rhombohedral B₁₃C₂ (011̄2) on orthorhombic CaZrO₃ (001); r2SCAN+rVV10; minimum interfacial distance: 1.41 Å; interfacial dipole energy: 2.08 eV
face-centered cubic Au (111) on rhombohedral RbNdS₂ (101̄4); r2SCAN+rVV10; minimum interfacial distance: 2.56 Å; interfacial dipole energy: 1.70 eV
tetragonal W₂B (211) on tetragonal InGaAs₂ (100) [zincblende (110)]; r2SCAN+rVV10; minimum interfacial distance: 2.08 Å; interfacial dipole energy: 0.553 eV
Fd-3m YIr2(110) on F-43m GaSb(110); r2SCAN+rVV10; minimum interfacial distance: 2.43 Å; interfacial dipole energy: 0.0772 eV
P6/mmm YB2(11-20) on R-3c AlF3(11-20), fit 4; r2SCAN+rVV10; minimum interfacial distance: 2.20 Å; interfacial dipole energy: -2.45 eV
Fd-3m Ge(110) on Fddd BaAu2P4(001); r2SCAN+rVV10; minimum interfacial distance: 2.35 Å
hexagonal Zr₃Al₃C₅ (0001) on monoclinic Zn₂V₂O₇ (110); r2SCAN+rVV10; minimum interfacial distance: 1.79 Å; interfacial dipole energy: -2.68 eV
hexagonal WC (101̄0) on tetragonal BaTiO₃ (100); r2SCAN+rVV10; minimum interfacial distance: 2.07 Å; interfacial dipole energy: 0.185 eV
Fm-3m NaCl(100) on P-43m Cu3VSe4(100); r2SCAN+rVV10; minimum interfacial distance: 2.43 Å
bcc Cr (110) on bixbyite Lu₂O₃ (110); r2SCAN+rVV10; minimum interfacial distance: 2.05 Å; interfacial dipole energy: 2.88 eV
body-centered cubic Nb (100) on tetragonal Zr₃GeO₈ (001); r2SCAN+rVV10; minimum interfacial distance: 2.04 Å; interfacial dipole energy: -0.314 eV
P63/mmc CrSb(10-11) on Pm-3m TlBr(110), fit 2; r2SCAN+rVV10; minimum interfacial distance: 2.49 Å; interfacial dipole energy: -0.457 eV